Calculated properties

When a surface Cu atom (bonded to 9 Cu, and to Sb of the adsorbate; level with the adsorbate-free surface's top heavy atom; one of 3 alike) beside reacted SbBr3 (split into Sb (on Cu) and 3 × Br (on Cu)) on clean Cu(111) surface (adsorbate coverage of 1.14 per nm²) is calculated with RPBE ΔSCF on r2SCAN+rVV10 geometries (remark: its lab check passed, but had no case like this; other products may be lower), the BE(Cu 2p3/2) relative to the Fermi edge with single-line experimental calibration is 932.91 eV and the Cu 2p3/2 core-level shift with respect to the substrate line is 0.10 eV.